compound	symmetry	case	functional	remark	result
indium gallium oxide (amorphous, 1 In per 5 Ga)	-	O atom (bonded to 3 Ga at 1.86 to 1.88 Å) (the 3rd highest in coupling of 3 such), melt-quench model no. 4, without defects	LAK on r2SCAN geometries	such values missed their lab check; a learned potential made the glass	C_Q(¹⁷O) 5.04 MHz
Cl⁻ + ScCl₂·py channel in gas-phase DEA to the pyridine adduct ScCl₃·py	-	py: pyridine	PBE0-D3(BJ)//ωB97X-D3(BJ)	not checked against measurements	thermochemical threshold at 0 K 1.68 eV
OsAl	Pm-3m	Rh migration by the vacancy mechanism, on Os's site, paired with a vacancy of Os	RPBE on r2SCAN geometries	the same calculation in r2SCAN missed its lab check	activation energy for diffusion with a frozen-in vacancy concentration 2.71 eV
clean W(110) surface	-	band of the antisymmetric Mo-Cl stretch of Cl bonded to Mo and W (one mode per cell) at the reacting site before the step MoCl4* → MoCl3* + Cl* (earlier: MoCl5 dissociates at its bond to Cl), 1.1 nm² per periodic cell	r2SCAN+rVV10	such values missed their lab check in r2SCAN+rVV10	harmonic vibrational frequency 306 cm^-1
reaction H₂O + SiH₂(OH)₂ → SiH(OH)₃ + H₂ in aqueous solution	-	1 M undissociated species in pure water, implicit solvent only	PBE0-D3(BJ)/SMD//B3LYP-D4	checked against only a few measurements	ΔG of reaction (25 °C) -84.3 kJ mol⁻¹
NiAl	Pm-3m	in tension along [210], other stresses relaxed	r²SCAN	-	spacing of the Ni-Ni neighbours stretched most by the load at 0% strain in tension 2.860 Å; spacing of the Ni-Ni neighbours stretched most by the load at 1% strain in tension 2.891 Å; spacing of the Ni-Ni neighbours stretched most by the load at 2.5% strain in tension 2.939 Å; spacing of the Ni-Ni neighbours stretched most by the load at 5% strain in tension 3.022 Å; spacing of the Ni-Ni neighbours stretched most by the load at 7.5% strain in tension 3.108 Å; spacing of the Ni-Ni neighbours stretched most by the load at 10% strain in tension 3.195 Å
wurtzite gallium nitride	P6₃mc, No. 186	defect pair of an As substitutional on N and a Mg substitutional on Ga, charge 0, spin 1/2, about C3v symmetry, nucleus: Ga with 3 N at 1.92 to 1.94 Å and 1 As at 2.29 Å, 2.29 Å from the atom with the most spin, mean of 3 alike	HSE	the isotropic part lacks core polarization	⁶⁹Ga A-tensor eigenvalue of least magnitude -28.2 MHz; gallium-69 hyperfine parameter along the principal axis of second-strongest coupling -42.5 MHz; largest-magnitude principal value of the ⁶⁹Ga hyperfine tensor -43.3 MHz
TaN	P-62m	added Ag atom, having taken the site of one N, which it pushed off	r²SCAN	-	net Bader charge of silver -0.75 e; local magnetic moment on Ag 0 μB; trace of the relaxation volume tensor 21.2 Å³; nearest Ag–N separation 2.14 Å; nearest Ag–Ta separation 2.35 Å